DFT results

DFT (LDA) predicts that Mn substituting for Pt (MnPt) in damiaoite (PtIn2) (1 out of 8) has a near-Fermi-level density of states (DOS, window half-width ≈ 0.4 eV) of 0.452 states/eV per atom, a spin polarization around the Fermi energy of -9.66 %, a total spin moment per cell of 3.122 μ_B and a largest local magnetic moment (spin contribution) of 3.054 μ_B.
DFT (r2SCAN) predicts that As substituting for Sn in GeSi2C2Sn in P63mc (1 in 8) has a near-Fermi-level density of states (DOS, window half-width ≈ 0.4 eV) of 0.151 states/eV per atom.
DFT (r2SCAN) predicts that Sn substituting for Si (SnSi) in Ta2Si in I4/mcm, No. 140 (1 out of 8) has a near-Fermi-level density of states (DOS, window half-width ≈ 0.4 eV) of 0.560 states/eV per atom.
r²SCAN+SOC predicts that Si substituting for Sb (SiSb) in Ti2Ni9Sb in P4/mmm, No. 123 (1 out of 4) has a near-Fermi-level density of states (DOS, window half-width ≈ 0.4 eV) of 0.441 states/eV per atom.
DFT (PBEsol) predicts that Sr2Au3Ga6 in P31m, No. 157 has a near-Fermi-level density of states (DOS, window half-width ≈ 0.4 eV) of 0.410 states/eV per atom.
hybrid DFT (HSE06) predicts that a neutral vacant Ni site (VNi) (site 1 of 2) in La4Ni3Sb8 in Fmm2, No. 42 (calculated in a cell of 30 atoms) has a near-Fermi-level density of states (DOS, window half-width ≈ 0.4 eV) of 0.407 states/eV per atom.
WC gives KLaFe2O6 in P4/mmm a near-Fermi-level density of states (DOS, window half-width ≈ 0.4 eV) of 0.284 states/eV per atom and a largest local magnetic moment (spin contribution) of 2.868 μ_B.
DFT (r2SCAN) predicts that Ag substituting for In (AgIn) in HfPd2In in P4/mmm, No. 123 (with 10% silver and +1.6% equibiaxial strain parallel to (001) in the ordered crystal's frame) has a near-Fermi-level density of states (DOS, window half-width ≈ 0.4 eV) of 0.464 states/eV per atom.
DFT (r2SCAN) gives Zr substituting for Sn (ZrSn) in IrSn in P-3m1, No. 164 (1 out of 18) a near-Fermi-level density of states (DOS, window half-width ≈ 0.4 eV) of 0.401 states/eV per atom.
DFT (PBEsol) gives Fe9Se8 in Fm-3m, No. 225 (remark: doubtful) a near-Fermi-level density of states (DOS, window half-width ≈ 0.4 eV) of 0.890 states/eV per atom, a spin polarization around the Fermi energy of -51.00 % and a largest local magnetic moment (spin contribution) of 1.880 μ_B.
DFT (r2SCAN) predicts that neutral Ga on the Pt site (GaPt) (site 1 of 4) in Ca2Pt7GaP3 in I-4m2, No. 119 (calculated in a cell of 26 atoms) has a near-Fermi-level density of states (DOS, window half-width ≈ 0.4 eV) of 0.343 states/eV per atom.
SG4 gives Hf substituting for Ti (next to 8 Ti, 2 W and 4 Zn) in Ti5WZn2 in I4/mmm (1 in 20) a near-Fermi-level density of states (DOS, window half-width ≈ 0.4 eV) of 1.293 states/eV per atom.
DFT (r2SCAN) gives Mg substituting for Zn (MgZn) in Sr2ZnIn2 in C2/m, No. 12 (1 out of 6) a near-Fermi-level density of states (DOS, window half-width ≈ 0.4 eV) of 0.632 states/eV per atom.
r²SCAN+SOC gives BaSrZn2Sn2 in P-3m1, No. 164 a near-Fermi-level density of states (DOS, window half-width ≈ 0.4 eV) of 0.250 states/eV per atom.
DFT (r2SCAN) predicts that a neutral H interstitial in VPt4Ni3 in I4/mmm (32-atom cell) (remark: doubtful) has a near-Fermi-level density of states (DOS, window half-width ≈ 0.4 eV) of 0.983 states/eV per atom, a spin polarization around the Fermi energy of -45.55 %, a total spin moment per cell of 10.42 μ_B and a largest local magnetic moment (spin contribution) of 0.945 μ_B.
DFT (PBEsol) gives Pt10CuAg in Cm a near-Fermi-level density of states (DOS, window half-width ≈ 0.4 eV) of 1.373 states/eV per atom and an excess enthalpy over a mechanical mixture of Amm2 Pt5Cu and Amm2 Pt5Ag of 4.445 meV per atom.
DFT (PBEsol) gives a neutral Rh self-interstitial (Rh_i) in Zr3RhGa5 in P31m, No. 157 (calculated in a cell of 27 atoms) a near-Fermi-level density of states (DOS, window half-width ≈ 0.4 eV) of 0.400 states/eV per atom.
DFT (PBEsol) predicts that Se substituting for O (Se_O) (site 2 of 4) in beta-Cu3V2O8 (1 out of 16) (remark: not the ground state) has a near-Fermi-level density of states (DOS, window half-width ≈ 0.4 eV) of 0.321 states/eV per atom, a spin polarization around the Fermi energy of -33.44 %, a total spin moment per cell of 1.996 μ_B and a largest local magnetic moment (spin contribution) of 0.520 μ_B.
hybrid DFT (HSE06) gives Li substituting for Cu (LiCu) (site 2 of 3) in TiCuAl in Amm2, No. 38 (1 out of 12) a near-Fermi-level density of states (DOS, window half-width ≈ 0.4 eV) of 0.362 states/eV per atom, a spin polarization around the Fermi energy of -0.40 %, a total spin moment per cell of 17.18 μ_B and a largest local magnetic moment (spin contribution) of 1.289 μ_B.
hybrid DFT (HSE06) predicts that a neutral vacant Sc site (VSc) in MgSc2Al9 in P4/mmm, No. 123 (calculated in a cell of 48 atoms) has a near-Fermi-level density of states (DOS, window half-width ≈ 0.4 eV) of 0.297 states/eV per atom.
SOGGA predicts that a neutral Ti-on-Cu antisite in Ti3Cu in Pm-3n (32-atom cell) has a near-Fermi-level density of states (DOS, window half-width ≈ 0.4 eV) of 1.364 states/eV per atom.
r²SCAN+D3(BJ) gives WPt12 in Im-3, No. 204 a near-Fermi-level density of states (DOS, window half-width ≈ 0.4 eV) of 1.024 states/eV per atom.
DFT (PBEsol) predicts that a neutral Ti vacancy (site 2 of 3) in Ti7Co3 in P63mc (40-atom cell) has a near-Fermi-level density of states (DOS, window half-width ≈ 0.4 eV) of 1.253 states/eV per atom.
DFT (PBEsol) gives Y substituting for Sc (YSc) in ScGeSe in P4/nmm, No. 129 (with 12.5% yttrium) (remark: doubtful) a near-Fermi-level density of states (DOS, window half-width ≈ 0.4 eV) of 0.391 states/eV per atom.
DFT (r2SCAN) predicts that CaIrRu in Imma, No. 74 has a near-Fermi-level density of states (DOS, window half-width ≈ 0.4 eV) of 1.096 states/eV per atom, a shear modulus (VRH average) of 45.73 GPa, an E_Hill of 125.6 GPa, a Poisson's ratio ν_H in the Hill approximation of 0.373, an aggregate compressional wave velocity V_P of 4.657 km/s and a polycrystalline transverse sound velocity of 2.092 km/s.
GAM gives Al substituting for Ga (AlGa) (5-fold site) in SrAu2Ga2 in Cmme, No. 67 (1 out of 12) a near-Fermi-level density of states (DOS, window half-width ≈ 0.4 eV) of 0.441 states/eV per atom.
r²SCAN+SOC predicts that Zr2IrP in P-1 has a near-Fermi-level density of states (DOS, window half-width ≈ 0.4 eV) of 0.615 states/eV per atom.
DFT (r2SCAN) predicts that Ag substituting for Ge (AgGe) in Heusler FeCo2Ge (1 out of 8) has a near-Fermi-level density of states (DOS, window half-width ≈ 0.4 eV) of 0.280 states/eV per atom, a spin polarization around the Fermi energy of 23.64 %, a total spin moment per cell of 45.03 μ_B and a largest local magnetic moment (spin contribution) of 3.090 μ_B.
hybrid DFT (HSE06) predicts that Ti2C in I41/amd, No. 141 has a near-Fermi-level density of states (DOS, window half-width ≈ 0.4 eV) of 0.343 states/eV per atom.
optPBE-vdW predicts that neutral Rh on the Mg site (RhMg) in MgRh2Zn in P4/mmm, No. 123 (calculated in a cell of 32 atoms) has a near-Fermi-level density of states (DOS, window half-width ≈ 0.4 eV) of 0.801 states/eV per atom.
hybrid DFT (HSE06) predicts that Nb substituting for Zr (NbZr) in Zr4AuAs in P4/mcc, No. 124 (1 out of 16) has a near-Fermi-level density of states (DOS, window half-width ≈ 0.4 eV) of 0.582 states/eV per atom.
PBEsol+D3(BJ) gives Si substituting for Ga (SiGa) in CaAg3Ga2 in P6/mmm, No. 191 (1 out of 12) a near-Fermi-level density of states (DOS, window half-width ≈ 0.4 eV) of 0.403 states/eV per atom.